{"formula": "Sr3Pt8Zn", "sg": "Cm", "case": "neutral V_Sr center (next to 12 Pt and 4 Sr), 36-atom cell", "xc": "HSE", "density of states within about 0.4 eV of the Fermi level [states/eV per atom]": 0.391}